Computed values

FeCo2In [P4/mmm] was studied in DFT (r2SCAN), where its ΔH_f equals 0.07 eV per atom.